- Al8Ti [I4/mmm, #139], (001) facet, film 5.8 angstroms in thickness: GAM (remark: doubtful) density of states N(E) averaged over approximately E_F ± 0.2 eV 0.641 states/eV per atom